Relaxed structures from a DFT study of an As vacancy near the interface of pseudomorphic In0.5Al0.5As on In0.5Ga0.5As(001)

They can include metastable forms and reference structures, such as a clean host or a free molecule. Learned potentials proposed many of the starting structures, and made any amorphous part.

A periodic cell (Al48As191Ga48In96, charge -1), relaxed in HSE06:
383
Lattice="11.8138 11.8138 0 -11.8138 11.8138 0 0 0 35.1779" pbc="T T T"
As -4.312 4.43 0.69
As 1.595 4.428 0.688
As -1.596 7.381 0.689
As 4.313 7.381 0.69
As -10.219 10.337 0.691
As -4.315 10.338 0.691
As 1.595 10.337 0.691
As 7.505 10.338 0.691
As -7.503 13.287 0.689
As -1.596 13.29 0.693
As 4.313 13.291 0.692
As 10.22 13.288 0.69
As -4.312 16.244 0.692
As 1.595 16.247 0.694
As -1.593 19.198 0.692
As 4.311 19.198 0.693
In 0.001 0.001 2.163
Ga -2.952 2.954 2.165
Ga 2.954 2.954 2.165
In -5.906 5.909 2.16
In 0.001 5.907 2.157
In 5.908 5.908 2.162
Ga -8.86 8.864 2.17
Ga -2.953 8.861 2.164
Ga 2.955 8.861 2.165
Ga 8.864 8.862 2.17
In -5.909 11.815 2.163
In 0.001 11.815 2.16
In 5.91 11.816 2.16
Ga -2.954 14.77 2.169
Ga 2.955 14.77 2.168
In 0.001 17.725 2.166
As -1.589 4.434 3.632
As 4.317 4.433 3.633
As -4.317 7.386 3.632
As 1.589 7.384 3.63
As -7.499 10.343 3.64
As -1.59 10.341 3.631
As 4.317 10.342 3.631
As 10.227 10.341 3.64
As -10.225 13.293 3.634
As -4.319 13.293 3.635
As 1.589 13.293 3.632
As 7.497 13.294 3.634
As 4.319 16.25 3.635
As -1.591 16.25 3.636
As -4.317 19.2 3.634
As 1.589 19.203 3.64
In 0.001 2.959 5.106
Ga -2.95 5.912 5.105
Ga 2.953 5.912 5.103
In -5.903 8.866 5.106
In 0.002 8.865 5.102
In 5.906 8.866 5.104
Ga -8.863 11.823 5.113
Ga -2.952 11.818 5.104
Ga 2.954 11.819 5.103
Ga 8.86 11.82 5.108
In -5.907 14.773 5.109
In 0.001 14.772 5.105
In 5.91 14.774 5.108
Ga -2.955 17.727 5.111
Ga 2.957 17.728 5.108
In 0.004 20.682 5.12
As -4.314 4.44 6.577
As 1.589 4.438 6.574
As -1.586 7.39 6.572
As 4.314 7.391 6.572
As -4.312 10.342 6.574
As 1.589 10.344 6.571
As 7.491 10.347 6.574
As -10.224 10.354 6.592
As -7.496 13.299 6.582
As -1.59 13.296 6.573
As 4.315 13.298 6.572
As 10.222 13.3 6.576
As -4.32 16.251 6.581
As 1.589 16.252 6.573
As -1.594 19.205 6.582
As 4.323 19.204 6.577
In 0.004 5.918 8.05
Ga -2.942 8.871 8.049
Ga 2.953 8.87 8.047
In -5.899 11.822 8.049
In 0 11.82 8.047
In 5.898 11.82 8.05
Ga -2.952 14.771 8.05
Ga 2.954 14.777 8.046
In -0.001 17.724 8.049
In -0.013 0.015 8.065
Ga -2.951 2.965 8.053
Ga 2.951 2.966 8.052
In -5.898 5.919 8.055
In 5.899 5.917 8.051
Ga -8.844 8.876 8.052
Ga 8.85 8.871 8.051
As -1.584 4.443 9.521
As 4.307 4.448 9.524
As -4.301 7.395 9.521
As 1.59 7.397 9.518
As -7.464 10.335 9.531
As -1.581 10.343 9.521
As 4.307 10.348 9.519
As 10.193 10.357 9.528
As -10.224 13.304 9.524
As -4.308 13.291 9.52
As 1.588 13.301 9.512
As 7.487 13.304 9.512
As -1.589 16.246 9.52
As 4.319 16.255 9.512
As -4.334 19.216 9.52
As 1.585 19.223 9.501
In 0.006 2.976 11.003
Ga -2.936 5.927 11.002
Ga 2.946 5.93 11.008
In -5.845 8.886 11.028
In 0.016 8.879 11.005
In 5.888 8.873 11.005
Ga -8.85 11.814 10.976
Ga -2.939 11.82 11.005
Ga 2.938 11.823 10.997
Ga 8.815 11.826 11.013
In -5.908 14.775 10.974
In 0.001 14.765 10.998
In 5.905 14.776 10.992
Ga -2.962 17.732 10.976
Ga 2.959 17.757 10.962
In -0.012 20.693 10.976
As -4.312 4.443 12.448
As -10.224 10.344 12.44
As -7.48 13.277 12.438
As 10.217 13.296 12.446
As -4.324 16.255 12.438
As 1.581 16.3 12.416
As -1.62 19.233 12.437
As 4.334 19.218 12.439
As 1.589 4.455 12.483
As -1.564 7.399 12.477
As 4.291 7.42 12.488
As -4.222 10.325 12.523
As 1.584 10.362 12.481
As 7.414 10.381 12.504
As -1.573 13.279 12.476
As 4.299 13.312 12.454
In -5.879 5.945 13.917
In 5.894 5.913 13.908
Ga -8.849 8.874 13.908
Ga 8.813 8.884 13.913
In -5.873 11.814 13.912
In 11.804 11.812 13.911
Ga -8.852 14.748 13.901
Ga -2.959 14.774 13.903
Ga 2.951 14.84 13.881
Ga 8.851 14.765 13.914
In -0.012 17.766 13.893
In 0.007 5.944 13.979
Ga 2.929 8.898 13.996
In -0.02 11.792 14.003
In 5.77 11.814 14.03
Ga -2.794 8.892 14.06
As 1.545 13.425 15.321
As -1.639 16.32 15.339
As -1.589 4.412 15.381
As 4.347 4.376 15.358
As -4.274 7.398 15.392
As 7.43 7.434 15.383
As -7.473 10.336 15.371
As 10.202 10.342 15.372
As -10.223 13.28 15.369
As -4.262 13.26 15.378
As 7.471 13.294 15.378
As 4.328 16.285 15.364
As 1.591 19.219 15.368
As 1.584 7.421 15.469
As -1.317 10.216 15.643
As 4.088 10.446 15.573
In 0.001 2.935 16.848
Ga -2.915 5.914 16.849
Ga 2.972 5.853 16.79
In 5.801 8.907 16.842
Ga -8.849 11.806 16.828
Ga -2.841 11.782 16.822
Ga 8.829 11.811 16.84
In -5.869 14.727 16.835
In 5.908 14.803 16.836
In -0.06 14.854 16.802
Ga 2.955 17.742 16.838
Ga -2.998 17.766 16.826
In -0.01 20.686 16.835
In -5.87 8.876 16.853
Ga 2.584 12.025 17.086
In 0.543 8.857 17.489
As -4.296 4.44 18.308
As 1.594 4.41 18.304
As 4.296 7.316 18.284
As -1.543 7.381 18.298
As -10.217 10.336 18.299
As -4.255 10.337 18.299
As 7.457 10.334 18.299
As -7.487 13.274 18.3
As -1.534 13.291 18.289
As 10.203 13.275 18.302
As 4.302 13.366 18.312
As -4.295 16.229 18.291
As 1.595 16.262 18.294
As -1.61 19.213 18.297
As 4.328 19.216 18.299
In 0.513 11.809 19.162
Al 2.656 8.646 19.582
Al 8.831 8.863 19.75
In -5.871 11.795 19.744
In 5.809 11.78 19.744
Al -2.91 14.754 19.74
In 0.003 17.738 19.75
In -0.067 5.824 19.784
In -5.868 5.945 19.761
Al -8.849 8.867 19.761
Al -2.85 8.882 19.759
Al -8.861 14.745 19.752
Al 8.818 14.724 19.764
Al 2.989 14.83 19.791
In -5.908 17.684 19.759
In -0.01 23.615 19.762
As 4.1 10.237 21.032
As -1.341 10.45 20.959
As 1.618 13.264 21.127
As 4.317 4.387 21.227
As -4.255 7.415 21.215
As -7.485 10.335 21.221
As 10.194 10.328 21.22
As 7.444 13.241 21.21
As -10.214 13.27 21.224
As -4.265 13.276 21.197
As -1.595 16.255 21.209
As 4.34 16.301 21.239
As -4.332 19.192 21.211
As 1.601 19.21 21.223
As -1.646 4.354 21.253
As 1.549 7.25 21.274
Al -2.807 11.779 22.538
In -0.024 8.883 22.594
In 5.782 8.851 22.57
Al 2.926 11.774 22.604
In 0.009 14.724 22.609
In -0.012 2.908 22.696
Al 2.953 5.834 22.708
Al -2.958 5.898 22.684
In -5.876 8.858 22.676
Al -8.85 11.8 22.682
Al 8.818 11.789 22.676
In -5.877 14.728 22.67
In 5.895 14.76 22.68
Al -2.962 17.719 22.673
Al 2.96 17.741 22.691
In -0.009 20.675 22.679
As -4.314 4.418 24.149
As -1.585 7.392 24.114
As 4.29 7.36 24.135
As -10.214 10.33 24.147
As -4.217 10.346 24.066
As 1.596 10.31 24.11
As 7.428 10.292 24.086
As -7.488 13.27 24.146
As -1.576 13.27 24.108
As 4.283 13.252 24.1
As -4.301 16.229 24.138
As 1.599 16.215 24.103
As -1.606 19.189 24.14
As 1.59 4.375 24.17
As 10.186 13.255 24.15
As 4.323 19.211 24.151
In 0 5.908 25.587
Al 2.941 8.848 25.592
Al 8.82 8.847 25.573
Al -8.851 8.861 25.61
Al -2.938 8.855 25.581
In -5.845 11.789 25.557
In 0.016 11.795 25.579
In 5.889 11.799 25.581
Al -8.852 14.732 25.62
Al -2.934 14.746 25.581
Al 2.948 14.742 25.576
Al 8.853 14.755 25.608
In -5.906 17.709 25.592
In 0.006 17.696 25.579
In 5.906 17.713 25.609
In -0.011 23.609 25.607
As -1.6 4.427 27.062
As 4.311 4.419 27.069
As -4.298 7.383 27.06
As 1.599 7.371 27.07
As -7.473 10.34 27.05
As -1.591 10.331 27.06
As 4.298 10.325 27.064
As 10.186 10.316 27.053
As -10.218 13.265 27.079
As -4.289 13.278 27.059
As 1.601 13.276 27.062
As 7.491 13.271 27.061
As -1.594 16.23 27.059
As 4.297 16.225 27.055
As -4.314 19.183 27.068
As 1.599 19.182 27.056
In -0.001 2.949 28.527
Al -2.952 5.902 28.528
Al 2.955 5.896 28.533
In -5.899 8.852 28.528
In 0 8.853 28.53
In 5.9 8.852 28.528
Al -8.845 11.798 28.527
Al -2.942 11.803 28.53
Al 2.952 11.804 28.532
Al 8.85 11.801 28.527
In -5.897 14.753 28.522
In 0.005 14.755 28.526
In 5.899 14.756 28.526
Al -2.95 17.707 28.525
Al 2.951 17.707 28.525
In -0.012 20.657 28.512
As -4.31 4.421 29.992
As 1.6 4.421 30.001
As -1.6 7.378 30.001
As 4.306 7.375 30.003
As -10.215 10.319 29.982
As -4.302 10.33 30
As 1.599 10.328 30.003
As 7.502 10.326 30
As -7.501 13.283 29.997
As -1.595 13.284 30.002
As 4.304 13.283 30.002
As 10.21 13.282 29.992
As -4.303 16.233 29.997
As 1.6 16.235 29.999
As -1.602 19.187 29.997
As 4.308 19.188 29.991
In 0.001 5.901 31.465
Al -2.952 8.855 31.468
Al 2.954 8.854 31.469
In -5.902 11.807 31.464
In 0.002 11.808 31.468
In 5.906 11.807 31.466
Al -8.857 14.759 31.464
Al -2.95 14.761 31.468
Al 2.953 14.762 31.469
Al 8.859 14.76 31.461
In -5.903 17.713 31.462
In 0.001 17.714 31.464
In 5.907 17.714 31.461
Al -2.953 20.667 31.464
Al 2.952 20.664 31.459
In 0.004 23.619 31.451
As -1.601 4.425 32.931
As 4.309 4.426 32.933
As -4.309 7.378 32.933
As 1.599 7.377 32.936
As -7.509 10.332 32.928
As -1.6 10.335 32.938
As 4.307 10.334 32.938
As 10.217 10.334 32.928
As -10.215 13.281 32.928
As -4.306 13.285 32.936
As 1.6 13.287 32.939
As 7.507 13.285 32.933
As -1.599 16.242 32.936
As 4.307 16.243 32.935
As -4.306 19.191 32.934
As 1.6 19.192 32.933
In 0.001 2.948 34.396
Al -2.953 5.903 34.401
Al 2.956 5.903 34.403
In -5.909 8.858 34.398
In 0.001 8.858 34.401
In 5.91 8.857 34.401
Al -8.86 11.809 34.4
Al -2.953 11.812 34.406
Al 2.955 11.812 34.406
Al 8.864 11.811 34.4
In -5.905 14.764 34.401
In 0.001 14.767 34.404
In 5.908 14.765 34.399
Al -2.951 17.719 34.405
Al 2.954 17.72 34.405
In 0.002 20.673 34.398

A periodic cell (Al48As191Ga48In96, charge -2, net moment 1 μB), relaxed in HSE06:
383
Lattice="11.8138 11.8138 0 -11.8138 11.8138 0 0 0 35.1779" pbc="T T T"
As -4.314 4.432 0.688
As 1.593 4.431 0.682
As -1.597 7.384 0.688
As 4.31 7.384 0.686
As -10.221 10.339 0.689
As -4.315 10.339 0.691
As 1.593 10.339 0.689
As 7.5 10.339 0.686
As -7.504 13.291 0.687
As -1.597 13.291 0.693
As 4.311 13.291 0.691
As 10.218 13.291 0.685
As -4.314 16.246 0.69
As 1.593 16.246 0.694
As -1.596 19.198 0.691
As 4.31 19.198 0.693
In -0.002 0.004 2.156
Ga -2.954 2.957 2.162
Ga 2.951 2.959 2.159
In -5.907 5.91 2.16
In 0 5.909 2.155
In 5.905 5.911 2.156
Ga -8.863 8.866 2.167
Ga -2.955 8.864 2.164
Ga 2.953 8.864 2.162
Ga 8.858 8.865 2.163
In -5.909 11.818 2.159
In 0 11.817 2.16
In 5.907 11.816 2.158
Ga -2.956 14.772 2.166
Ga 2.953 14.771 2.167
In -0.002 17.726 2.163
As -1.593 4.438 3.628
As 4.311 4.44 3.626
As -4.321 7.391 3.63
As 1.585 7.39 3.627
As -7.503 10.349 3.633
As -1.594 10.346 3.631
As 4.313 10.346 3.629
As 10.219 10.347 3.628
As -10.23 13.301 3.625
As -4.324 13.299 3.631
As 1.585 13.298 3.631
As 7.493 13.298 3.629
As -1.596 16.254 3.633
As 4.314 16.254 3.633
As -4.324 19.206 3.628
As 1.583 19.208 3.634
In -0.003 2.964 5.102
Ga -2.955 5.917 5.101
Ga 2.949 5.918 5.1
In -5.91 8.872 5.102
In -0.002 8.87 5.101
In 5.902 8.87 5.103
Ga -8.869 11.832 5.101
Ga -2.958 11.826 5.103
Ga 2.95 11.824 5.102
Ga 8.856 11.824 5.102
In -5.914 14.781 5.102
In -0.005 14.778 5.103
In 5.905 14.777 5.104
Ga -2.962 17.734 5.102
Ga 2.95 17.734 5.105
In -0.007 20.689 5.107
As -4.32 4.445 6.569
As 1.582 4.447 6.568
As -1.595 7.398 6.568
As 4.308 7.398 6.568
As -10.239 10.367 6.57
As -4.324 10.353 6.569
As 1.582 10.352 6.568
As 7.487 10.353 6.568
As -7.508 13.31 6.57
As -1.599 13.306 6.569
As 4.31 13.304 6.569
As 10.219 13.303 6.569
As -4.331 16.265 6.569
As 1.582 16.261 6.569
As -1.603 19.215 6.57
As 4.311 19.215 6.572
Ga -2.955 2.969 8.043
Ga 2.945 2.977 8.048
In -5.908 5.925 8.044
In -0.003 5.927 8.046
Ga -8.87 8.892 8.034
Ga -2.956 8.879 8.043
Ga 2.946 8.878 8.044
Ga 8.845 8.878 8.047
In -5.915 11.835 8.04
In -0.007 11.832 8.044
In 5.898 11.828 8.046
Ga -2.966 14.79 8.04
Ga 2.947 14.785 8.043
In -0.011 17.739 8.041
In -0.012 0.023 8.061
In 5.894 5.926 8.051
As -1.593 4.449 9.508
As 4.298 4.459 9.521
As -4.319 7.405 9.509
As 1.579 7.41 9.512
As -7.506 10.362 9.506
As -1.599 10.359 9.509
As 4.304 10.357 9.511
As 10.203 10.356 9.519
As -10.234 13.323 9.521
As -4.332 13.318 9.504
As 1.579 13.314 9.506
As 7.489 13.31 9.505
As -1.607 16.268 9.505
As 4.312 16.264 9.504
As -4.34 19.227 9.517
As 1.573 19.238 9.491
In 0 2.997 11.005
Ga -2.95 5.929 10.986
Ga 2.938 5.945 11.003
In -5.907 8.891 10.98
In -0.003 8.894 10.993
In 5.883 8.886 11.005
Ga -8.867 11.839 10.987
Ga -2.964 11.845 10.979
Ga 2.939 11.837 10.987
Ga 8.832 11.831 10.997
In -5.922 14.792 10.986
In -0.016 14.791 10.98
In 5.901 14.784 10.983
Ga -2.973 17.746 10.983
Ga 2.943 17.767 10.952
In -0.02 20.691 10.991
As -4.318 4.451 12.44
As -10.23 10.353 12.443
As -4.32 10.367 12.444
As -1.608 13.318 12.442
As 4.305 13.318 12.441
As 10.222 13.306 12.439
As -4.34 16.277 12.447
As 1.572 16.311 12.4
As 4.317 19.22 12.431
As 1.569 4.491 12.486
As -1.591 7.41 12.451
As 4.281 7.43 12.48
As 1.576 10.374 12.458
As 7.448 10.379 12.478
As -7.508 13.316 12.457
As -1.617 19.22 12.457
In -0.008 0.013 13.918
Ga -2.953 2.968 13.908
Ga 2.942 2.99 13.928
In -5.901 5.939 13.914
In 5.883 5.939 13.926
Ga -8.862 8.872 13.912
Ga -2.938 8.9 13.928
Ga 8.818 8.882 13.925
In -5.903 11.842 13.928
In -0.008 11.863 13.938
Ga -2.975 14.797 13.92
Ga 2.933 14.84 13.863
In -0.022 17.733 13.924
In 0.001 5.997 13.988
Ga 2.933 8.926 13.979
In 5.822 11.825 13.984
As 1.562 13.427 15.309
As -1.59 4.446 15.377
As 4.291 4.472 15.4
As -4.304 7.407 15.374
As -7.492 10.342 15.374
As 10.215 10.343 15.376
As -1.587 10.371 15.397
As -10.23 13.305 15.379
As -4.315 13.313 15.389
As 7.496 13.305 15.364
As -1.615 16.265 15.388
As 4.325 16.265 15.356
As -4.375 19.246 15.406
As 1.59 19.204 15.372
As 1.544 7.513 15.492
As 4.174 10.444 15.493
Ga -8.857 11.821 16.838
Ga 8.845 11.819 16.84
In -5.913 14.793 16.842
In 5.933 14.804 16.835
Ga -2.994 17.735 16.836
Ga 2.945 17.707 16.843
In -0.007 20.672 16.842
In -0.005 2.969 16.854
Ga -2.94 5.93 16.851
Ga 2.929 5.968 16.873
In -5.889 8.878 16.859
In 5.807 8.914 16.863
Ga -2.888 11.892 16.891
In -0.09 14.721 16.887
Ga 2.672 11.96 16.985
In 0 9.046 17.062
As -4.292 4.447 18.309
As 1.59 4.438 18.319
As -1.608 7.391 18.331
As -10.217 10.333 18.301
As -4.276 10.335 18.297
As 7.489 10.334 18.303
As -7.494 13.289 18.305
As 4.354 13.338 18.268
As 10.214 13.292 18.306
As -4.302 16.23 18.319
As 1.601 16.204 18.286
As -1.594 19.187 18.303
As 4.316 19.196 18.295
As 4.22 7.462 18.377
As -1.382 13.07 18.435
In 1.116 11.02 19.046
In 5.879 5.922 19.748
In -5.878 11.798 19.75
In 5.877 11.817 19.75
Al -2.857 14.656 19.669
In 0.015 17.683 19.744
In -5.9 5.912 19.769
In -0.012 5.914 19.785
Al -2.897 8.906 19.825
Al 2.98 14.724 19.765
Al -8.858 14.763 19.762
Al 8.852 14.762 19.773
Al -2.956 20.665 19.752
Al 2.96 20.665 19.762
In -0.001 23.623 19.763
Al 2.774 8.887 19.907
As -1.387 10.457 20.989
As 1.612 13.054 20.987
As -1.607 4.415 21.24
As 4.323 4.406 21.231
As -4.296 7.383 21.228
As -7.496 10.328 21.22
As 4.345 10.295 21.246
As 10.215 10.325 21.224
As -10.211 13.281 21.229
As -4.258 13.26 21.196
As 7.5 13.272 21.227
As -1.577 16.176 21.182
As 4.313 16.237 21.221
As -4.284 19.163 21.217
As 1.603 19.178 21.215
As 1.569 7.297 21.343
In 0.044 14.574 22.501
In -0.082 8.906 22.617
Al -2.843 11.716 22.555
Al 2.965 11.803 22.635
In -5.864 14.724 22.648
In 0 2.941 22.689
Al 2.966 5.843 22.731
Al -2.96 5.903 22.697
In -5.901 8.84 22.685
In 5.944 8.826 22.689
Al -8.849 11.799 22.682
Al 8.861 11.801 22.688
In 5.904 14.757 22.682
Al -2.92 17.662 22.651
Al 2.951 17.689 22.678
In 0.005 20.652 22.674
As -1.596 7.379 24.148
As -10.209 10.318 24.146
As -4.26 10.319 24.101
As 1.61 10.303 24.108
As -1.579 13.235 24.089
As -7.482 13.273 24.141
As 4.31 13.266 24.138
As 1.583 16.132 24.052
As -4.285 16.21 24.134
As -1.588 19.159 24.133
As 4.3 19.176 24.146
As -4.307 4.411 24.157
As 1.606 4.378 24.189
As 4.328 7.356 24.156
As 7.531 10.311 24.163
As 10.217 13.274 24.157
In 0.022 17.641 25.542
In 0.004 5.903 25.598
Al -2.953 8.842 25.6
Al 2.954 8.848 25.587
In -5.866 11.78 25.569
In 0.022 11.782 25.566
In 5.91 11.793 25.597
Al -8.84 14.725 25.626
Al -2.916 14.721 25.565
Al 2.952 14.74 25.584
Al 8.863 14.754 25.616
In -5.883 17.689 25.599
In 5.906 17.706 25.607
Al -2.93 20.641 25.608
Al 2.958 20.652 25.608
In 0.007 23.607 25.607
As 1.596 19.146 27.042
As -1.593 4.422 27.077
As 4.324 4.409 27.078
As -4.307 7.369 27.078
As 1.612 7.368 27.072
As -7.489 10.324 27.059
As -1.589 10.325 27.062
As 4.311 10.318 27.07
As 10.226 10.313 27.08
As -10.206 13.259 27.088
As -4.284 13.266 27.055
As 1.604 13.264 27.062
As 7.509 13.269 27.076
As -1.587 16.212 27.054
As 4.299 16.223 27.064
As -4.292 19.17 27.076
In 0.007 2.941 28.53
Al -2.952 5.895 28.538
Al 2.964 5.891 28.532
In -5.905 8.846 28.533
In 0.005 8.848 28.523
In 5.915 8.842 28.524
Al -8.844 11.786 28.537
Al -2.939 11.795 28.527
Al 2.958 11.799 28.529
Al 8.867 11.795 28.536
In -5.884 14.74 28.522
In 0.01 14.743 28.522
In 5.905 14.752 28.526
Al -2.935 17.692 28.526
Al 2.954 17.7 28.529
In 0.014 20.634 28.518
As -4.309 4.415 30.001
As 1.607 4.417 30.002
As -1.596 7.376 30.003
As 4.314 7.372 30.003
As -10.207 10.307 29.996
As -4.301 10.325 30.001
As 1.604 10.323 30.001
As 7.51 10.319 30.003
As -7.495 13.276 30
As -1.594 13.278 30.002
As 4.308 13.279 30.004
As 10.219 13.279 30.002
As -4.295 16.224 30
As 1.601 16.226 30.002
As -1.593 19.178 30.001
As 4.305 19.184 30
In 0.005 5.898 31.461
Al -2.95 8.852 31.467
Al 2.959 8.851 31.465
In -5.898 11.802 31.465
In 0.006 11.803 31.463
In 5.911 11.803 31.461
Al -8.851 14.755 31.463
Al -2.945 14.754 31.469
Al 2.956 14.757 31.469
Al 8.862 14.757 31.465
In -5.897 17.707 31.458
In 0.006 17.705 31.466
In 5.908 17.71 31.463
Al -2.947 20.659 31.464
Al 2.958 20.658 31.471
In 0.009 23.61 31.454
As -1.599 4.426 32.932
As 4.312 4.425 32.932
As -4.308 7.376 32.934
As 1.601 7.377 32.933
As -7.505 10.331 32.935
As -1.598 10.334 32.937
As 4.309 10.333 32.935
As 10.217 10.331 32.931
As -10.211 13.278 32.928
As -4.304 13.282 32.938
As 1.6 13.283 32.938
As 7.507 13.282 32.934
As -1.597 16.238 32.939
As 4.307 16.24 32.938
As -4.304 19.187 32.934
As 1.6 19.186 32.939
In 0.003 2.947 34.391
Al -2.952 5.904 34.401
Al 2.957 5.904 34.398
In -5.905 8.856 34.4
In 0.002 8.856 34.398
In 5.91 8.856 34.395
Al -8.858 11.809 34.4
Al -2.951 11.81 34.405
Al 2.956 11.811 34.403
Al 8.863 11.809 34.399
In -5.904 14.763 34.398
In 0.003 14.763 34.403
In 5.908 14.763 34.398
Al -2.951 17.717 34.404
Al 2.955 17.717 34.407
In 0.001 20.67 34.399
